Simulation summary

Within DD-RSH-CAM, interstitial Cr in 4H-SiC [P63mc] is found to have a Cr–C nearest-neighbour bond length for charge +3 of 2.05 angstrom, a Cr–C nearest-neighbour bond length for charge +2 of 2.09 angstrom, a Cr–Si nearest-neighbour bond length for charge +1 of 2.12 angstrom, a Cr–Si nearest-neighbour bond length for charge 0 of 2.11 angstrom and a Cr–C nearest-neighbour bond length for charge -1 of 1.96 angstrom.